| crystal | symmetry | method | result |
|---|---|---|---|
| ZrCrP | P-62m | r2SCAN | formation energy -1.0 eV/atom |
| SrAlSbTe4 | P-1 | r2SCAN | magnetic moment 0.0 μB/atom |
| NaPr2IrO6 | P21/c | r2SCAN | spin polarisation of a current along its best direction 0.0 %; largest altermagnetic splitting 0.00 eV; mean altermagnetic splitting 0.000 eV; lead of the best altermagnetic order over the best other -11.5 meV per magnetic atom |
| BaZn2N2 | I41/amd | r2SCAN | magnetic moment 0.0 μB/atom |